compound	system	method	remark	result
Si(100)-(2×1), with one NH2 and one H on each dimer, and every NH2 on the same side of the row	Cl atom (bonded to Mo; one of 2 alike) of intact adsorbed MoO2Cl2, coverage 0.85 per nm²	r²SCAN ΔSCF on r²SCAN+rVV10 geometries	not checked against measurements; at best metastable, as a reacted form is lower	Cl 2p3/2 BE shift (reference: Cl attached to Mo in MoO2Cl2 vapor) -4.01 eV; initial-state Cl 2p3/2 chemical shift referenced to Mo-bonded Cl in the free MoO2Cl2 molecule -2.47 eV; Cl 2p3/2 final-state shift (screening part only) vs. Mo-bonded Cl in MoO2Cl2(g) -1.54 eV
Ag at the Σ11 STGB (boundary plane (113), tilt axis [1-10]) in fcc Cu	solute in place of Cu, solute density per area 4.72 nm⁻²	PBEsol + Landauer transport	the same calculation in r2SCAN missed its lab check on pure metals' clean boundaries; may not be converged	additional specific resistance due to the solute 0.019 fΩ m²; specific resistance 0.0841 fΩ m²; mean electron reflectance 8.73 %; ballistic Landauer conductance per unit area 1.037 ×10¹⁵ S/m²
gas-phase dissociative electron attachment e⁻ + InH(NMe2)2 → InH(NMe2)⁻ + NMe2	-	r²SCAN-D4//ωB97X-D3(BJ)	not checked against measurements	reaction threshold energy from thermochemistry at 0 K 0.58 eV
monoclinic Ga2O3	Ga-Al pair (Ga_i–Al_Ga), charge +1, on the Ga site with 4 O at 1.84 to 1.87 Å, atom: Al with 4 O at 1.72 to 1.83 Å and 1 Ga at 2.60 Å, part of the defect	r²SCAN ΔSCF	such values missed their lab check, which had only other elements	Al 2p BE shift referenced to the aluminum-on-gallium defect with charge 0 0.02 eV; initial-state component of the Al 2p XPS chemical shift, referenced to aluminum substituting for gallium in the 0 charge state -0.01 eV; core-hole screening contribution to the Al 2p binding-energy shift with respect to substitutional Al_Ga with charge 0 0.03 eV